Within DFT (PBEsol), Y₂CoIr₂Ni (space group C2/m) is found to have a volume of 16.0 Å³/atom.

Within DFT (PBEsol), NaHSe (sodium hydrogen selenide) (space group P2₁/m) (+2.25% shear strain between [001] and [010]) is found to have a mean electron effective mass of 0.26 m_e.

WS₂ (tungsten disulfide) (space group R3̄m) was studied in r2SCAN+D3(BJ), where its density of states within about 0.2 eV of the Fermi level equals 0.373 states/eV per atom and its mean Fermi velocity equals 4.893 10⁵ m/s.

Within r2SCAN+SOC, HfRh₄In₂Si (space group P4/mmm) (-2% biaxial strain in the (001) plane) (remark: doubtful) is found to have an energy relative to the unstrained cell of 8.123 meV/atom.

Ru₂CuAl (space group P4/mmm) was studied in DFT (PBEsol), where its elastic Debye temperature equals 484.4 K.

Within DFT (PBEsol), ZnWO₄ (zinc tungstate) (space group P1) is found to have a theoretical band gap of 1.36 eV.

FePt₃Ni₂ (space group P1) (Cm order) was studied in DFT (PBEsol), where its density of states within about 0.4 eV of the Fermi level equals 1.073 states/eV per atom, its spin polarisation near the Fermi level equals -37.80 %, its largest spin moment on one atom equals 3.022 μB and its energy relative to the C2/m order equals -6.596 meV/atom.

Within DFT (PBEsol), AgIn₃P₂Te₂ (space group P4̄m2) is found to have an elastic constant C44 of 25.52 GPa, a Poisson's ratio (Hill average) of 0.337, a longitudinal speed of sound in a polycrystal of 3.852 km/s, a transverse speed of sound in a polycrystal of 1.910 km/s and an elastic Debye temperature of 208.2 K.

Within SCAN, Zr3Se5Te (space group R3) (-4.5% biaxial strain in the (0001) plane) is found to have a density of states within about 0.2 eV of the Fermi level of 0.120 states/eV per atom.

CaSiCl₆ (space group Fm3̄m) was studied in DFT-LDA, where its theoretical smallest direct gap equals 2.136 eV.

hexagonal close-packed tantalum was studied in WC, where its density of states within about 0.2 eV of the Fermi level equals 1.304 states/eV per atom.

Pb₃Zn₂S₂Te₃ (space group Cm) was studied in GW (G0W0@r2SCAN), where its theoretical band gap equals 1.06 eV.